Computed values

crystal & system & method & remark & result \\
\hline
freestanding Hf$_{0.5}$Zr$_{0.5}$O$_{2}$ membrane with (101) faces and 5 cation layers, derived from the tetragonal P42/nmc polymorph & indexed on a 3.6 × 3.6 × 5.2 Å cell, Hf and Zr in alternate planes, with 1 × (3 O replaced by 2 N) on each face per 45 Å² cell & r²SCAN+rVV10 & not checked against measurements; it may have no barrier to the lower form; only metastable & surface energy (mean of both faces, relative to the crystal and free NH3 and H2O at 0 K) 3.38 J/m2; energy relative to the bulk monoclinic (P21/c) phase and free NH3 and H2O at 0 K 1047.4 meV per cation; energy change from the bare film (per 3 O replaced by 2 N, taking up NH3 and giving off H2O, negative if favorable) 5.283 eV; energy above the lowest structure found for this film 35 meV per cation; magnitude of the difference between its faces' vacuum levels 0.35 eV; change in ionisation energy from the bare film (from the bulk band edge, mean of both faces) 0.03 eV \\
a free-standing (100) film of 6 cation layers cut from antipolar orthorhombic (Pbca) HfO2 & indexed on a 10.0 × 5.2 × 5.0 Å cell, with 1 H2O taken up on each face per 26 Å² cell & r²SCAN on r²SCAN+rVV10 geometries & the same calculation in r2SCAN+rVV10 missed its lab check & surface energy (mean of both faces, relative to the crystal and free H2O at 0 K) 0.90 J/m2; energy change from the bare film (per H2O taken up, negative if favorable) -1.989 eV \\
a free-standing (100) film of 6 cation layers cut from polar orthorhombic (Pca21) ZrO2 & polar axis c, bare & LDA on r²SCAN+rVV10 geometries & not checked against measurements & surface energy (mean of both faces) 1.74 J/m2; energy relative to the bulk monoclinic (P21/c) phase 505.2 meV per cation; energy of the crystal that it was cut from relative to the bulk monoclinic (P21/c) phase 40.1 meV per cation; magnitude of the difference between its faces' vacuum levels 0.00 eV \\